Computed values

NbMnPd6 [P4/mmm], at 10 GPa / OFR2 / DOS within ~0.2 eV of EF 0.332 states/eV per atom / spin polarisation near the Fermi level 25.76 % / max. atomic spin moment ms 4.018 μB
DyAgCu3Au [R3m] / MACE-MPA-0 (machine-learned potential) / isotropic shear modulus μ (Hill approximation) 37.14 GPa / modulus of elasticity (Hill average) 99.34 GPa / elastic modulus C11 155.9 GPa / elastic modulus C12 78.08 GPa / elastic modulus C13 74.95 GPa / elastic modulus C33 148.6 GPa
Ti3SeTe5 [P3m1], +1.5% shear strain between [1-100] and [11-20] / mBEEF / DOS within ~0.2 eV of EF 0.402 states/eV per atom
WPd2Ni2 [C2/m] / MACE-MPA-0 (machine-learned potential) / ΔEf -0.06 eV per atom